Computed values

## adsorbed Si2H6 on Si-terminated NbSi2(10-12) carrying 16.3 pre-adsorbed F per nm², 1.53 nm² surface supercell
rev-vdW-DF2 results
remark: the surface itself rearranges; it may split as it lands; the layer has a lower arrangement that the search missed; may include a further rebuilding of the surface
d_Si–H of the adsorbed species: 1.49 Å
Si–Si bond distance in the adsorbate: 2.35 Å